Crystal	Symmetry	Case	Theory	²⁷Al nuclear quadrupole coupling constant (NQCC) [MHz]	Site spin magnetisation (Voronoi-cell integration) [electrons]
wurtzite AlN	P63mc	Li on Al's site, charge -1, spin 1/2, about C3v symmetry, nucleus: Al with 4 N at 1.89 to 1.91 Å, 2.83 Å from the atom with the most spin	DD-PBE0 on HSE06 geometries	2.09	-0.003
sapphire (Al₂O₃)	-	yttrium-lanthanum pair (Y_Al–La_Al), charge +2, spin 1, about C1 symmetry, nucleus: Al with 5 O at 1.78 to 2.01 Å, 2.28 Å from the atom with the most spin	r²SCAN on HSE06 geometries	7.33	-0.004